{"compound": "amorphous In-Ga-Zn oxide (In:Ga:Zn = 5:1:3)", "system": "In atom (bonded to 6 O at 2.09 to 2.37 Å), defect-free, quenched sample 5", "method": "LAK on r²SCAN geometries", "remark": "such values missed their lab check, which had only other elements; a learned potential made the glass", "C_Q (e²qQ/h) of ¹¹⁵In [MHz]": -270}
{"compound": "amorphous In-Ga-Zn oxide (In:Ga:Zn = 1:1:4)", "system": "In atom (with a share of the trapped electrons; neighbours O at 2.11, 2.12 and 2.12 Å; nearest metal In at 2.80 Å; 1.77 Å from the defect) at an O vacancy with one H 3.6 Å away (charge -1; as H on metal; the missing O was bonded to 2 In and 2 Zn; the metals nearest to the vacant site are In at 1.8 Å, In at 2.1 Å, Zn at 2.3 Å, Zn at 2.4 Å and In at 3.5 Å)", "method": "HSE06 on r²SCAN geometries", "remark": "such values missed their lab check, which had only other elements; a learned potential made the glass; it may ionize in a larger cell; metals trap two of the electrons, and in HSE06 such forms are almost never as stable as charge +1; the sign means little, as η is near 1", "C_Q (e²qQ/h) of ¹¹⁵In [MHz]": -203, "asymmetry parameter η of the electric field gradient tensor": 0.93}